DFT results

We ran DFT-LDA on CrIr$_{3}$ [Pm-3m, No. 221] and found that its magnetic moment is 0.3 Bohr magnetons per atom.
When SrNb$_{2}$O$_{6}$ [C2/m, No. 12] is calculated with r²SCAN+D3(BJ)-ATM, the highest Γ-point phonon frequency of the simulation cell is 860.5 cm-1.
We ran r2SCAN meta-GGA on β-Sn [I4$_{1}$/amd, No. 141] and found that its DOS near E$_{F}$ (about ±0.2 eV) is 0.444 states/eV per atom, its mean Fermi speed is 13.21 10⁵ m/s, its direction-averaged Drude plasma frequency is 8.986 eV, its unscreened plasma energy in the basal plane is 9.226 eV, its c-axis Drude plasma frequency is 8.487 eV and its direction-averaged resistivity scaling figure of merit (ρ$_{0λ}$) is 8.853 10⁻¹⁶ Ω m².
When BaPt2Al2 [I4/mmm] is calculated with SevenNet-0 (machine-learned potential), the stiffness matrix element C44 is 25.12 GPa, the ν$_{VRH}$ is 0.396, the v$_{L}$ (polycrystal) is 3.227 km s⁻¹, the transverse sound velocity v$_{t}$ of the polycrystalline aggregate is 1.341 km s⁻¹ and the θ$_{D}$^el is 163.1 K.